Simulation summary

With r2SCAN, we obtain for a Ca atom occupying an Al lattice site in CuAl2 (I4/mcm) a magnetic moment of Ca of 0 μB, a relaxation volume of 15.1 Å³, a shortest Ca-Cu distance of 2.82 Å and a shortest Ca-Al distance of 2.95 Å.